Q: What does DFT-HSE06 give for a (001) slab of KAgF4 (potassium tetrafluoroargentate(III)) (space group I4/mcm) (top layer a half-occupied layer of Ag, then 2 F, from the bulk band edges)?
A: The ionization potential (IP) is 10.7 eV.

Task: estimate the DFT-r2SCAN result for a (010) slab of TeO2 (tellurium dioxide) (space group Ima2) (top layer O, then TeO2).
Answer: bulk CBM minus lowest unoccupied surface-state energy 0.21 eV and scalar surface stress ½ Tr f (positive if tensile) 0.0 N/m